Q: What does HSE06 give for O-vacancy defect near the interface of an amorphous HfO₂ film on amorphous InGaZn₄O₇ (interface 1, depth 4.0 Å into a-InGaZn₄O₇, CN(In) = 1, CN(Zn) = 3) (remark: one site in one model; the glass itself may hold the carrier; a nearby site is lower; a lower state of another sort isn't counted; not converged with the cell's size; a lower structure may be missing; this method missed its lab check)?
A: The defect level (+2/0) above E_V of a-InGaZn₄O₇ is 2.44 eV, the depth of the (+2/0) defect level below the conduction band edge of amorphous InGaZn₄O₇ is 0.03 eV, the defect level (+2/0) above E_V of a-HfO₂ is 2.13 eV and the depth of the (+2/0) defect level below the conduction band edge of amorphous HfO₂ is 3.42 eV.